With r2SCAN+SOC, we obtain for Hf2Ti3VIn2C2 in Fmmm (remark: doubtful: the cell and its end members may not have kept one structure) an energy of mixing from HfTi2InC and HfV2InC in the P4/mmm structure of 3.445 meV/atom.

Calculations on Hf2TiV3In2C2 in Fmmm with vdW-DF2 (remark: doubtful: the cell and its end members may not have kept one structure) yield an energy of mixing from HfTi2InC and HfV2InC in the P4/mmm structure of -4.192 meV/atom.